Calculated properties

Q: What does DFT (r2SCAN) give for SrPd3Ge in Imma?
A: The lightness in the CIE L*a*b* color space is 76, the CIE 1976 a* coordinate is 1, the b* is -1 and the chroma C* is 2.